First-principles data

bare ruthenium(0001), reaction [C5H6O2]H* + MoO2Cl2 → [C5H6O2]MoOCl2(OH)* at a full inhibitor layer of acetylacetone (enol) (bound by Hacac → C5H7O2* + ½ H2; 2.5 per nm²), 1.57 nm² supercell / optB88-vdW//r2SCAN+rVV10 (remark: not checked against measurements) / ΔE‡ relative to the separated reactants: -0.92 eV / ΔE_rxn (separated reactants → adsorbed products): -2.11 eV
bare copper(111), reaction Ru(dmbd)(CO)3 → Ru(dmbd)(CO)2* + CO* (Ru(dmbd)(CO)3 = tricarbonyl(2,3-dimethylbutadiene)ruthenium) at a full inhibitor layer of acetylacetone (enol) (bound by Hacac → C5H7O2* + ½ H2; 2.7 per nm²), 1.48 nm² supercell / rev-vdW-DF2//r2SCAN+rVV10 (remark: not checked against measurements; the inhibitors move aside, over an unknown barrier) / ΔE‡ relative to the separated reactants: 0.92 eV / activation energy Ea referenced to the adsorbed state: 1.38 eV / ΔE_rxn (separated reactants → adsorbed products): 0.83 eV
amorphous Si3N4 surface with 4.3 NH2 nm⁻² and 4.3 NH nm⁻², reaction [C4H10O3Si]H* + HfCl4 → [C4H10O3Si]HfCl3* + HCl at a full inhibitor layer of butyltrihydroxysilane (bound by Si(nBu)(OH)3 + NH2* → SiC4H11O3* + NH3; 3.4 per nm²), 1.16 nm² supercell / ωB97M-V//r2SCAN+rVV10 (remark: not checked against measurements; from a constrained structure, not a true saddle; its edge-sharing tetrahedra may be unusually reactive; one patch of a glass that a learned potential made; the slab has a lower form; the top may be a constrained point on the way into the layer) / ΔE‡ relative to the separated reactants: -0.60 eV
hydroxylated m-ZrO2(-111) surface (4.5 bridging OH/nm²), reaction O-H* + SiMe3(NMe2) → O-SiMe3* + HNMe2 (SiMe3(NMe2) = (dimethylamino)trimethylsilane), 1.33 nm² supercell / r2SCAN+rVV10 (remark: this method missed its lab check on barriers) / ΔE‡ relative to the separated reactants: -0.32 eV
bare molybdenum(110), reaction Mo(NtBu)2(NMe2)2 → Mo(NtBu)2(NMe2)* + NMe2* (Mo(NtBu)2(NMe2)2 = bis(tert-butylimido)bis(dimethylamido)molybdenum) at a full inhibitor layer of trimethoxy(propyl)silane (bound by Si(nPr)(OMe)3 → SiC5H13O2* + CH2O* + ½ H2; 2.0 per nm²), 1.54 nm² supercell / rev-vdW-DF2//r2SCAN+rVV10 (remark: not checked against measurements; the inhibitors move aside, over an unknown barrier) / ΔE‡ relative to the separated reactants: 2.08 eV / activation energy Ea referenced to the adsorbed state: 2.85 eV / ΔETS, inhibited minus uninhibited surface, each at its best site: 6.10 eV
amorphous Al2O3 with 7.2 OH per nm², reaction GeH4 → GeH3* + H* (with the H going to the surface's O), 1.11 nm² cell / optB88-vdW//r2SCAN+rVV10 (remark: r2SCAN+rVV10 missed its lab check on barriers; one patch of a glass that a learned potential made; the slab has a lower form) / ΔE‡ relative to the separated reactants: 1.11 eV
a-SiO2 slab with 4.1 surface OH per nm², reaction O-[C3H9Si]* + Hf(NO3)4 → O-Hf(NO3)3* + [C3H9Si]NO3 at a full inhibitor layer of (dimethylamino)trimethylsilane (bound by SiMe3(NMe2) + H* → SiC3H9* + C2H7N; 2.8 per nm²), 1.45 nm² supercell / optB88-vdW//r2SCAN+rVV10 (remark: not checked against measurements; one patch of a glass that a learned potential made; the slab has a lower form) / ΔE‡ relative to the separated reactants: 1.02 eV / activation energy Ea referenced to the adsorbed state: 1.95 eV / ΔE_rxn (separated reactants → adsorbed products): 0.28 eV / reaction energy from the separated reactants to the separated products: 0.10 eV
amorphous SiN:H network in which H makes up 20% of the atoms (Si44N62H26 cell), reaction Si-H + HBr → Si-Br + H2 of one molecule with one Si-H bond, cleavage of one 1.48 Å bond chosen for a low-lying transition state, the Si under attack having one H neighbor at 1.48 Å and three N at 1.74, 1.75 and 1.78 Å, the leaving H bonded to 1 Si / r2SCAN+rVV10 (remark: barely checked against measurements; the glass is a bond-switching model; probably about 0.2 eV too low, to judge by coupled cluster on molecules) / TS energy (relative to the isolated molecule and bare glass): 0.77 eV / activation energy Ea from the lowest-energy pre-reaction state at the bond: 1.49 eV
bare tungsten(110), reaction Mo(NtBu)2(NMe2)2 → Mo(NtBu)(NMe2)2* + NtBu* (Mo(NtBu)2(NMe2)2 = bis(tert-butylimido)bis(dimethylamido)molybdenum) at a full inhibitor layer of butanal (bound by butanal → C4H7O* + ½ H2; 4.0 per nm²), less one molecule per cell,, 1.48 nm² supercell / optB88-vdW//r2SCAN+rVV10 (remark: not checked against measurements; an unconfirmed saddle; its electronic state is in doubt) / ΔE‡ relative to the separated reactants: 1.19 eV / activation energy Ea referenced to the adsorbed state: 2.46 eV / ΔETS, inhibited minus uninhibited surface, each at its best site: 5.69 eV
amorphous SiOC (9 at.% C, no H, modeled as Si42C10O64), reaction Si-O + H2 → Si-H + H-O of one molecule with one Si-O bond, one bond selected for low ETS, r = 1.7 Å, θ(Si–O–Si) = 125°, nearest neighbors of attacked Si: 3 O and 1 C, of leaving O: 2 Si / r2SCAN+rVV10 (remark: barely checked against measurements; the glass is a bond-switching model; probably about 0.2 eV too low, to judge by coupled cluster on molecules) / TS energy (relative to the isolated molecule and bare glass): 1.47 eV / activation energy Ea from the lowest-energy pre-reaction state at the bond: 1.60 eV
bare Cu2O(111), ligand transfer O* + NbF5 → O-NbF4* + F*, which hands F to a top Cu atom (originally bonded to 1 O), 1.24 nm² cell / r2SCAN+rVV10 (remark: not checked against measurements; a higher saddle may lie on the way; a lower path may exist; a spin crossing wasn't calculated; much of the barrier may be the way back from a partly reacted state) / saddle-point energy relative to the separated reactants: -1.15 eV / reverse activation energy: 0.08 eV
disordered RuO2 adlayer on Ru(0001) with surface OH coverage of 3.8 per nm² (model of native RuOx on Ru), reaction [C6H6N]* + Ru(tmm)(CO)3 → [C6H6N]Ru(tmm)(CO)2* + CO (Ru(tmm)(CO)3 = tricarbonyl(trimethylenemethane)ruthenium) at a full inhibitor layer of aniline (bound by aniline + OH* → C6H6N* + H2O; 3.8 per nm²), less one molecule per cell,, 1.57 nm² supercell / r2SCAN+rVV10 (remark: not checked against measurements; a spectator ligand has slipped on or left its metal; from a constrained structure, not a true saddle; one patch of a glass that a learned potential made; the true top may be higher) / ΔE‡ relative to the separated reactants: 1.90 eV / activation energy Ea referenced to the adsorbed state: 2.82 eV